First-principles data

formula & system & functional & remark & electron affinity (EA) [eV] \\
\hline
Sb2SeTe2 & sheet, two layers, turned 180°, Se over Te & PBE+D3(BJ) & doubtful & 4.0 \\